When SnPbGeSi [Pmm2] ((1,1) superlattice) is calculated with PBEsol, the enthalpy of formation is 0.22 eV/atom. We ran PBE on intermetallic Cs<sub>2</sub>LiBi [Cmcm] and found that its enthalpy of formation is -0.43 eV/atom. When Nb<sub>2</sub>S<sub>3</sub>Te [P3m1] is calculated with rev-vdW-DF2, the enthalpy of formation is -1.00 eV/atom. When the strontium titanium tin oxide Sr<sub>2</sub>TiSnO<sub>6</sub> [P4/mmm] is calculated with SevenNet-l3i5 (machine-learned potential), the enthalpy of formation is -2.66 eV/atom. We ran PBEsol on Cd<sub>3</sub>ZnTeSSe<sub>2</sub> [Pm] ((1,1) superlattice) (remark: doubtful: the cells may differ in a second way, such as a distortion that only some of them made, so their differences needn't come from the stated change) and found that its enthalpy of formation is -0.55 eV/atom. When WSiGe [Cmmm] (1 + 1 superlattice) is calculated with PBE, the enthalpy of formation is -0.11 eV/atom. We ran PBEsol on ZnSnSbAs [P-4] ((2,2) superlattice) and found that its enthalpy of formation is -0.06 eV/atom. When tin tetrachloride (SnCl<sub>4</sub>) [P2/c] is calculated with PBE+D3(BJ), the enthalpy of formation is -1.02 eV/atom. We ran PBEsol on intermetallic La<sub>3</sub>Pb [Pm-3m] and found that its enthalpy of formation is -0.43 eV/atom. When TaMo2 [Fmmm] is calculated with PET-MAD-S 1.6 (machine-learned potential), the enthalpy of formation is -0.07 eV/atom. When MoWO6 [P4mm] (1 + 1 superlattice) is calculated with PBEsol, the enthalpy of formation is -2.08 eV/atom. We ran SevenNet-l3i5 (machine-learned potential) on TiVGe<sub>2</sub>Si<sub>2</sub> [P2] ((2,2) superlattice) and found that its enthalpy of formation is -0.38 eV/atom. When AlPS2Se2 [P-4] is calculated with LDA (remark: doubtful: it includes the strain energy of another functional's geometry), the enthalpy of formation is -0.51 eV/atom. We ran PET-OMAD-S (machine-learned potential) on the lithium lanthanum cadmium arsenide LiLaCdAs<sub>2</sub> [Pmmm] and found that its enthalpy of formation is -0.74 eV/atom. When MnFeCo [I4mm] is calculated with PBEsol, the enthalpy of formation is 0.08 eV/atom. We ran PBE on Sb<sub>2</sub>TaNbC<sub>4</sub> [P3m1] ((2,2) superlattice) (remark: doubtful: it includes the strain energy of another functional's geometry) and found that its enthalpy of formation is 0.63 eV/atom. We ran PBE on the niobium molybdenum arsenide NbMoAs<sub>2</sub> [P2<sub>1</sub>/m] and found that its enthalpy of formation is -0.42 eV/atom. We ran rev-vdW-DF2 on a freestanding sheet of Ga<sub>2</sub>TeSe and found that its enthalpy of formation is -0.37 eV/atom. We ran SevenNet-l3i5 (machine-learned potential) on strontium magnesium fluoride (SrMgF<sub>4</sub>) [P4/mmm] and found that its enthalpy of formation is -3.60 eV/atom. We ran r2SCAN on C1b MnCoSb (remark: doubtful: it includes the strain energy of another functional's geometry) and found that its enthalpy of formation is -0.18 eV/atom. When NiVPt [P4/mmm] (2 + 2 superlattice) is calculated with MACE-MPA-0 (machine-learned potential), the enthalpy of formation is 0.19 eV/atom. We ran SevenNet-0 (machine-learned potential) on intermetallic Be<sub>4</sub>CuMg [F-43m] and found that its enthalpy of formation is -0.03 eV/atom. Experimentally, LaSi2 (I41/amd) has a formation enthalpy of -44.4 kcal/mol, or -0.642 eV/atom (298 K). We ran r2SCAN on alpha-ThSi2-type lanthanum disilicide [I4<sub>1</sub>/amd] and found that its enthalpy of formation is -0.71 eV/atom. We ran r2SCAN on the lanthanum palladium gallium antimonide LaPd<sub>2</sub>GaSb [Pma2] ((2,2) superlattice) (remark: doubtful: it includes the strain energy of another functional's geometry) and found that its enthalpy of formation is -0.94 eV/atom. When intermetallic HfMgZn<sub>4</sub> [Pmma] ((2,2) superlattice) is calculated with vdW-DF2 (remark: doubtful: it includes the strain energy of another functional's geometry), the enthalpy of formation is -0.18 eV/atom. When the gallium aluminum bismuth antimonide GaAlBiSb [P3m1] ((4,4) superlattice) is calculated with PET-OMat-S (machine-learned potential), the enthalpy of formation is -0.02 eV/atom. We ran PET-MAD-S 1.6 (machine-learned potential) on the zirconium molybdenum tungsten nitride Zr<sub>2</sub>MoWN<sub>4</sub> [P-6m2] ((1,1) superlattice) and found that its enthalpy of formation is -0.95 eV/atom. We ran PET-OMAD-S (machine-learned potential) on AlGaB2P4 [P3m1] (2 + 2 superlattice) and found that its enthalpy of formation is -0.19 eV/atom. We ran RPBE on the manganese cobalt nickel silicide Mn<sub>2</sub>CoNiSi<sub>2</sub> [P-6m2] ((1,1) superlattice) (remark: doubtful: it includes the strain energy of another functional's geometry) and found that its enthalpy of formation is -0.35 eV/atom. When the platinum nickel palladium silicide Pt<sub>2</sub>NiPdSi<sub>2</sub> [P-4m2] ((1,1) superlattice) is calculated with WC, the enthalpy of formation is -0.61 eV/atom. When H<sub>2</sub>Cd<sub>2</sub>O<sub>2</sub>BrCl [P3m1] ((1,1) superlattice) is calculated with PBEsol, the enthalpy of formation is -1.11 eV/atom. When Co2NiIrAl4 [P4/mmm] (superlattice period 1 + 1) is calculated with PBE (remark: doubtful: it includes the strain energy of another functional's geometry), the enthalpy of formation is -0.65 eV/atom.